Simulation summary

3C-SiC, Ni_Si center, 3C polytype, charge +1, spin 1/2, about C3v symmetry, nucleus: Ni with 4 C at 1.92 to 1.93 Å, part of the defect and with the most spin; DD-PBE0 on HSE06 geometries (remark: not checked against measurements); quadrupole coupling eQVzz/h of ⁶¹Ni: -41.3 MHz